Computed values

Boltzmann equation in PET-MAD, on a structure that the potential relaxed and DFT didn't predicts that RbLiTe (P4/nmm) (temperature: 300) has an off-diagonal fraction κ$_{OD}$/κ$_L$ at 300 K (phonon Boltzmann transport, MLFF) of 4 %, a 4ph share of the total scattering rate of heat-carrying phonons at 300 K (phonon BTE with an ML potential) of 21 % and a phonon mean free path at 50% cumulative lattice thermal conductivity at 300 K (BTE, machine-learning potential) of 15.6 nm.
r2SCAN predicts that Ti$_2$Cu (I4/mmm) has a total magnetic moment per atom of 0.0 Bohr magnetons per atom.
a switching path (energies and Berry phases in r2SCAN+rVV10) gives lanthanum diarsenide (LaAs$_2$) (P1) an intrinsic ferroelectric switching field E$_{sw}$ of 25.1 MV/cm.
an optimally tuned hybrid (PBE-based, with a spin-orbit correction) predicts that alpha-TeO2 (P41212) has a theoretical smallest vertical gap minus fundamental gap at the optimally tuned hybrid level of 0.06 eV.
r2SCAN+rVV10 gives K4H2Cl (R-3m) a spectral width of the transparent region above the lowest plasmon frequency of 3.16 eV, a photon-energy span of the hyperbolic band of 1.02 eV, a C* (CIE L*C*h) of 34, a L* colour parameter of 54, an a* value of -30 and a CIELAB yellow-blue coordinate b* of 17.
perturbation theory (r2SCAN) gives Sr$_2$ZnN$_2$ (I4/mmm) (temperature: 300, bands: hse06, carriers: holes, doping: 19) an electronic contribution to the dielectric constant as entered in AMSET of 5.6.
r2SCAN gives YSeCl (Pmmn) an ε$_{inf}$ of 4.48.
r2SCAN+rVV10 gives Sn$_4$O$_7$ (Pm) (spin-restricted) a theoretical band gap of 0.0 eV.
PBEsol, at 300 K with vibrations gives Zr3Nb6Ge2C7 (P-3m1) a vibrationally corrected PBEsol equilibrium volume at 300 K of 12.99 Å³/atom.
r2SCAN predicts that platinic oxide (PtO$_2$) (C2/m) has a volumetric mass density of 10.75 g/cm³, a decomposition energy (negative if stable) of 38 meV atom⁻¹ and a cohesive energy (E$_{coh}$) of 4.37 eV per atom. In the lab, PtO2 (P-3m1) shows a density of 10.2 g/cm³.
r2SCAN predicts that Cu$_3$In$_3$Se$_4$Br$_4$ (P$\bar{4}$) has an ε$_{elec}$ from r2SCAN of 6.93.
PBEsol gives CoP2 (P21/c) a volume of 13 Å³/atom.
PBEsol gives HoAg2Tl (Fm-3m, No. 225) a volumetric mass density of 11.84 g/cm³ and a D(E$_F$) of 0.33 per eV per atom.
r2SCAN+rVV10 predicts that TiW2NiB3 (C2/m) has a formation enthalpy of -0.6 eV per atom.
PBEsol, fully quasi-harmonic gives PrBr (P63/mmc) a direction-averaged CLTE (PBEsol, full QHA, T = 300 K) of 26.9 ×10⁻⁶ K⁻¹.
r2SCAN predicts that antiperovskite Y$_3$InC has a total magnetic moment per atom of 0.0 Bohr magnetons per atom.
r2SCAN gives K2TeSe2 (Immm) an ε$_{inf}$ of 7.36.
r2SCAN+rVV10 gives Na$_2$ZnBr$_4$ (I$\bar{4}$2m) an ε$_s$ of 5.
PBEsol gives Y$_3$MgN (Pm$\bar{3}$m) a volumetric mass density of 4.52 g/cm³ and a D(E$_F$) of 1.00 per eV per atom.
r2SCAN+rVV10 gives PrPd2Hg4Tl3 (Amm2, No. 38) (remark: 4f levels left out) a theoretical band gap of 0.0 eV.
r2SCAN predicts that copper(I) orthovanadate (Cu$_3$VO$_4$) (I$\bar{4}$2m) has an ε$_{inf}$ of 10.19.
r2SCAN+rVV10 gives Rb$_2$MgTiO$_4$ (Cc) a formation enthalpy of -2.7 eV per atom.
r2SCAN+D4 predicts that iodine(I) chloride (ICl) (Pnma) has a theoretical smallest direct band-gap energy E$_g$,dir of 1.79 eV.
r2SCAN predicts that sodium aluminum dioxide (NaAlO$_2$) (Fd$\bar{3}$m) has a volume of 16 Å³/atom.